First-principles data

Task: estimate the ωB97M-V/SMD//B3LYP-D4 result for TS1 for Si–O cleavage by H$_{3}$PO$_{4}$ in the SiO$_{2}$ cluster model Si(OSiH$_{3}$)F$_{2}$-OSiH$_{3}$ in aqueous solution (2 further explicit waters, etchant at 1 mol/L, associative path; at this point: Si-O forms).
Answer: Si-O WBO (bond to leaving group) 0.74, IAO atomic charge at the Si centre 2.00 e, IAO partial charge of the leaving oxygen atom -1.02 e and Wiberg bond index of the forming Si–O bond 0.25

Task: estimate the ωB97M-V/SMD//B3LYP-D4 result for the second intermediate in the aqueous cleavage of the Si-O bond of Si(NH2)2(OH)-OSiH3 (a cluster model of silicon oxynitride) by H3PO4 with H3O⁺ (3 further explicit waters, etchant at 1 mol/L, its parts already together, associative path; at this point: adduct).
Answer: Si-O WBO (bond to leaving group) 0.71, IAO atomic charge at the Si centre 1.83 e and IAO partial charge of the leaving oxygen atom -1.01 e

Task: estimate the ωB97M-V/SMD//B3LYP-D4 result for the third intermediate in the aqueous cleavage of the Si-O bond of SiF3-OSiH3 (a cluster model of SiO2) by acid hydrolysis with H3O⁺ (6 further explicit waters, etchant at 1 mol/L, associative path; at this point: adduct).
Answer: Si-O WBO (bond to leaving group) 0.42, IAO atomic charge at the Si centre 2.03 e and IAO partial charge of the leaving oxygen atom -0.87 e

Q: What does ωB97M-V/SMD//B3LYP-D4 give for the intermediate in the aqueous cleavage of the Si-O bond of Si(NH2)2(OH)-OSiH3 (a cluster model of silicon oxynitride) by OH⁻ with N(CH3)4⁺ (3 further explicit waters, etchant at 1 mol/L, its parts already together, associative path; at this point: adduct)?
A: The Si-O WBO (bond to leaving group) is 0.52, the IAO atomic charge at the Si centre is 1.77 e and the IAO partial charge of the leaving oxygen atom is -1.05 e.

Q: What does ωB97M-V/SMD//B3LYP-D4 give for the third transition state in the aqueous cleavage of the Si-O bond of SiF3-OZr(OH)3 (a cluster model of a silicate of Zr) by water (3 further explicit waters, in pure water, associative path; at this point: Si-O forms)?
A: The Si-O WBO (bond to leaving group) is 0.53, the IAO atomic charge at the Si centre is 2.01 e, the IAO partial charge of the leaving oxygen atom is -0.83 e and the Wiberg bond index of the forming Si–O bond is 0.05.

Task: estimate the ωB97M-V/SMD//B3LYP-D4 result for the first transition state for Si-O bond breaking in aqueous etching of SiO$_{2}$ (cluster model Si(OH)$_{2}$F-OSi(OH)$_{3}$, H2O attack assisted by HF) (3 further explicit waters, etchant at 1 mol/L, associative path; at this point: Si-O forms and H transfer).
Answer: Si-O WBO (bond to leaving group) 0.67, IAO atomic charge at the Si centre 1.93 e, IAO partial charge of the leaving oxygen atom -1.02 e and Wiberg bond index of the forming Si–O bond 0.43

Task: estimate the ωB97M-V/SMD//B3LYP-D4 result for TS4 for the aqueous cleavage of the Si-O bond in the SiF$_{3}$-OSi(OH)$_{3}$ cluster model of SiO$_{2}$ by F⁻ (2 further explicit waters, etchant at 1 mol/L, associative path; at this point: Si-O breaks).
Answer: Si-O WBO (bond to leaving group) 0.15, IAO atomic charge at the Si centre 2.01 e and IAO partial charge of the leaving oxygen atom -0.89 e

Q: What does ωB97M-V/SMD//B3LYP-D4 give for the fifth transition state in the aqueous cleavage of the Si-O bond of Si(OH)F2-OSi(OH)3 (a cluster model of SiO2) by H2F3⁻ (3 further explicit waters, etchant at 1 mol/L, associative path; at this point: Si-O breaks and H transfer)?
A: The Si-O WBO (bond to leaving group) is 0.05, the IAO atomic charge at the Si centre is 2.05 e and the IAO partial charge of the leaving oxygen atom is -0.92 e.

Q: What does ωB97M-V/SMD//B3LYP-D4 give for the intermediate in the aqueous cleavage of the Si-O bond of Si(C6H5)(OH)2-OSiH3 (a cluster model of a low-k film or a silane's monolayer) by F⁻ (3 further explicit waters, etchant at 1 mol/L, associative path; at this point: adduct)?
A: The Si-O WBO (bond to leaving group) is 0.52, the IAO atomic charge at the Si centre is 1.81 e, the IAO partial charge of the leaving oxygen atom is -1.02 e and the Wiberg bond index of the newly formed Si–F bond is 0.45.

Task: estimate the ωB97M-V/SMD//B3LYP-D4 result for the second transition state in the aqueous cleavage of the Si-O bond of Si(OH)3-OC2H5 (a cluster model of deposited SiO2) by H3PO4 (3 further explicit waters, etchant at 1 mol/L, associative path; at this point: Si-O breaks).
Answer: Si-O WBO (bond to leaving group) 0.22, IAO atomic charge at the Si centre 1.91 e and IAO partial charge of the leaving oxygen atom -0.59 e

Task: estimate the ωB97M-V/SMD//B3LYP-D4 result for transition state 2 of the aqueous-phase Si(OH)$_{3}$-OSi(OH)$_{3}$ + H$_{3}$PO$_{4}$ reaction (Si–O scission, cluster model of SiO$_{2}$) (4 further explicit waters, etchant at 1 mol/L, associative path; at this point: Si-O breaks and 4 H transfers).
Answer: Si-O WBO (bond to leaving group) 0.39, IAO atomic charge at the Si centre 1.89 e and IAO partial charge of the leaving oxygen atom -0.91 e